First-principles data

* F segregated at the Σ9 (221)[1-10] symmetric tilt grain boundary in fcc Cu, solute coverage of one atom per 0.77 nm²: r²SCAN (remark: not checked against measurements) solute energy at the fracture surface, left in place after cleavage, relative to substitutional solution in bulk Cu (negative = segregates) -2.18 eV